Computed values

Task: estimate the OFR2 result for Ni4CuAu in P-3m1 (2/2 SL) (remark: doubtful: it includes the strain energy of another functional's geometry).
Answer: formation enthalpy 0.16 eV/atom

Task: estimate the DFT (r2SCAN) result for Li4ReWS6 in R-3 (1/1 SL).
Answer: formation enthalpy -0.91 eV/atom

Q: What does PET-OMAD-S (machine-learned potential) give for Hf2Zr2C in P4/mmm (3/3 SL)?
A: The formation enthalpy is -0.32 eV/atom.

Q: What does DFT (r2SCAN) give for MoWCoNi in P4/mmm (2/2 SL) (remark: doubtful)?
A: The formation enthalpy is 0.09 eV/atom.